crystal, space group, system, method, remark, result
YWN3, Cmcm, -, PET-OMAD-S+D3(BJ) (machine-learned potential), -, formation energy from the elements -1.15 eV/atom
Ni5Si, Cmmm, -, DFT-HSE06, doubtful; without LO-TO splitting, highest Γ-point phonon frequency 319 1/cm
Hf3S3Se2Te, P3m1, -, DFT-r2SCAN, -, density of states within about 0.2 eV of the Fermi energy 0.183 states/eV per atom
HgZnSe2, P63mc, -, Stillinger-Weber (force field), -, lowest ω_opt(Γ) (< 0 if imaginary) 31.10 1/cm
ErPdSb, F-43m, -, DFT-HSE06, -, magnetization M 1.00 μB/atom
Heusler FeCo2Ge, Fm-3m, +1.6% uniaxial strain along [111], HISS, without LO-TO splitting, highest Γ-point phonon frequency 260 1/cm
HfTaZn, Fmmm, -, DFT-r2SCAN, -, average volume per atom 17.7 A^3/atom
Ta2CoAl3, R-3m, +1% uniaxial strain along [11-20], DFT-r2SCAN, -, unit cell dimension a 5.065 Å; cell parameter along the c axis 11.76 Å; mass density 9.508 g/cm3; avg. NN distance rNN 2.589 Å; minimum distance from Co to its nearest neighbors 2.444 Å; longest Co–X distance (X = first-shell neighbor) 2.450 Å
Ru3ZnSi2, P4/mmm, -, PET-MAD-S 1.6 (machine-learned potential), -, Hill-averaged shear modulus GH 110.3 GPa; isotropic Young's modulus in the Voigt–Reuss–Hill (VRH) scheme 282.0 GPa; C11 380.9 GPa; C12 143.4 GPa; C13 126.8 GPa; C33 351.8 GPa
4H-Ag, -, +2.4% uniaxial strain along [11-20], WC, -, density of states within about 0.2 eV of the Fermi energy 0.280 states/eV per atom; Fermi velocity averaged over the Fermi surface 13.36 10⁵ m/s
Au4Se4Br3Cl, P1, -, rVV10, doubtful, reciprocal of the direction-averaged inverse hole effective mass 1.343 m₀
Sr2Mg2SiGe, Pmc21, -, DFT-r2SCAN, -, calculated minimum direct band gap 0.287 eV
Au2MnZrSe4, Fmm2, -, HISS, -, largest local spin magnetic moment μ_spin 4.602 Bohr magnetons
TaNb4Mo, Cmmm, +2% uniaxial strain along [100], PET-OMAD-S (machine-learned potential), -, "E(ε) − E(0) 2.824 meV atom⁻¹; uniaxial stress (+ tensile, − compressive) 2.681 GPa"
CoAlF6, R-3, -, rev-vdW-DF2, -, density of states within about 0.2 eV of the Fermi energy 0.736 states/eV per atom; spin polarization P close to the Fermi level -100 %; largest local spin magnetic moment μ_spin 3.125 Bohr magnetons
NaPtPS4, I4/mcm, -, DFT-PBEsol, -, K0 24 GPa